First-principles data

We ran BEEF-vdW on ZrTi2C3 (I4/mmm) (remark: doubtful: it includes the strain energy of another functional's geometry) and found that its formation energy from the elements is -0.81 eV per atom.